{"compound": "Bi₂FeSbO₈", "space_group": "Cmmm", "method": "r2SCAN+U", "nearest neighbours (Fe–O) [Å]": 1.95, "nearest neighbours (Sb–O) [Å]": 1.99, "nearest neighbours (Bi–O) [Å]": 2.19}
{"compound": "Sc₅Bi₃N", "space_group": "P6₃/mcm", "method": "r2SCAN", "nearest neighbours (Sc–N) [Å]": 2.30, "nearest neighbours (Sc–Bi) [Å]": 2.97, "nearest neighbours (Sc–Sc) [Å]": 2.98}